First-principles data

Crystal & System & Theory & Remark & Result \\
\hline
otherwise H-covered Si(110) & reaction BH2* + H* → BH* + H2(g) (elimination from an adsorbed fragment; the group's H leaves with the other site's H, and its B atom bonds to that site) at two bonded surface atoms (Si-BH2 and Si-H), 1.25 nm² cell & transition-state theory on RPBE//r2SCAN+rVV10 & not checked against measurements; an unconfirmed saddle & log10 of the rate constant of crossing the barrier in s⁻¹ (400 °C) 0.8; log10 of the rate constant of crossing the barrier in s⁻¹ (600 °C) 4.0; log10 of the rate constant of crossing the barrier in s⁻¹ (800 °C) 6.0; log10 of the rate constant of crossing the barrier in s⁻¹ (1000 °C) 7.3 \\
amorphous SiO2 with 1.4 × 10¹⁴ free OH groups/cm² & etch step (*O)3Si(OH) + HF(g) + HF(g) → (*O)2SiF(OH) + *OH + HF(g) (HF breaking the Si-O back bond, with a second HF as the proton's relay), at the silicon atom originally bound to oxygen at 1.62, 1.63, 1.65 and 1.66 Å, with the 1.66 Å bond being cleaved, 1.45 nm² slab model & transition-state theory on HSE06-D3(BJ)//r2SCAN+rVV10 & r2SCAN+rVV10 missed its lab check on barriers; a higher saddle may lie on the way; a lower adsorbed state, with the proton already passed, may exist; one patch of a glass that a learned potential made; one site of one small amorphous model; the surface is metastable, as it has a lower form & log10 of the rate constant of crossing the barrier in s⁻¹ (from the adsorbed state, 25 °C) -2.5; log10 of the rate constant of crossing the barrier in s⁻¹ (from the adsorbed state, 250 °C) 4.1; log10 of the rate constant of crossing the barrier in s⁻¹ (from the adsorbed state, 600 °C) 7.5 \\
otherwise H-covered Si(001)-2×1 & reaction AsH3(g) → AsH2* + H* (dissociative adsorption) at the two atoms of one dimer (bare Ge and bare Ge), 2.36 nm² cell & transition-state theory on HSE06-D3(BJ)//r2SCAN+rVV10 & r2SCAN+rVV10 missed its lab check on barriers & log10 of the rate constant of crossing the barrier in s⁻¹ (from the adsorbed state, 800 °C) 9.4; log10 of the rate constant of crossing the barrier in s⁻¹ (from the adsorbed state, 1000 °C) 9.9 \\